Computed values

Formula & Space group & Case & Functional & Result \\
\hline
Pb$_{2}$CdSe$_{3}$ (10-10) & P-3m1 & 14.6 Å slab & vdW-DF-C09 & valence band maximum below the vacuum level 4.84 eV \\
orthorhombic NbReSe8W2 & Imm2 & neutral selenium vacancy (V_Se) (site 2 of 4), 24-atom simulation cell & N12-SX & computed maximum gap around the Fermi energy 0.471 eV; computed electronic gap between occupied and empty levels 0.471 eV \\